DFT results

## orthorhombic Cu2GeS3 [Imm2], +4.5% biaxial strain in the (100) plane
r2SCAN results
mean atomic volume: 19 Å^3/atom

## trigonal Mo2VO8 [P-3m1]
r2SCAN+rVV10 results
mean atomic volume: 14 Å^3/atom